Calculated properties

the reaction Ir(CH2CHCHCH2)(Cp)* → Ir(CH2CHCHCH2)* + (Cp)* on Ir(211) was studied in rev-vdW-DF2 (remark: the saddle has no imaginary mode on a rigid slab; the barrier may be far too high, as the path may not begin at the reactant's lowest pose; DFT didn't follow the whole path), where its Ir-C bond length in the transition state (breaking bond) equals 2.11 Å, its q<sub>Bader</sub>(ads) at the TS equals -0.17 e and its zero-point vibrational energy correction to the forward reaction barrier equals -0.06 eV.